crystal & space group & case & method & remark & electron effective mass [m_e] \\
\hline
rhombohedral LuAlO$_{3}$ & #161 & +0.8% (0001) biaxial strain & GGA-PBEsol & - & 0.37 \\
HfTiO4 & P-4m2 & at 3 GPa & GLLB-SC & doubtful & 1.55 \\
ZrO2 & P42/nmc & +1% uniaxial strain along [001] & GGA-PBE & - & 0.82 \\
monoclinic BaSr$_{2}$Zn$_{3}$O$_{6}$ & #5 & - & revPBE & - & 0.36 \\
h-BN & P63/mmc & +1% biaxial strain in the (0001) plane & GGA-PBE & - & 0.51 \\
monoclinic Pb$_{2}$Ge$_{2}$Se$_{3}$Te & #6 & - & rev-vdW-DF2 & doubtful: the gap is so narrow that the bands may be inverted & 0.31 \\
Ba3ZrTi2O9 & Amm2 & -1% biaxial strain in the (001) plane & DFT-LDA & - & 0.59 \\
monoclinic TaNbO$_{5}$ & #6 & - & r2SCAN meta-GGA & doubtful & 0.59 \\